First-principles data

Task: estimate the r²SCAN on r²SCAN+rVV10 geometries result for a B atom (bonded to 3 Cl, and to O of the surface) of intact adsorbed BCl3 on low-cristobalite SiO₂ (101) facet carrying trimethylsilyloxy groups at 2.4/nm² and OH at 2.4/nm² (surface concentration Γ = 0.61 nm⁻²) (remark: one of several forms of this termination; at best metastable, as a reacted form is lower).
Answer: Q_Bader of B (ground state) 2.11 e, net Bader charge of the core-ionized boron atom, core-hole charge included 0.82 e and Bader electrons gained by the adsorbate upon core-hole creation (overestimates the charge transfer) 0.37

Q: What does PBEsol give for diffusion of the Ge_Si-V_Si complex in orthorhombic nickel monosilicide in Pnma (path: the lowest for long-range travel along one line) (remark: a rival form or path lies close; not checked against measurements)?
A: The migration volume ΔV_m = ∂E_m/∂P is 5.1 Å^3, the biaxial strain sensitivity of the activation energy for migration, (001) plane, tension positive is -82 meV/% and the strain derivative of the migration barrier for uniaxial stress along [100] (tensile strain positive) is -57 meV/%.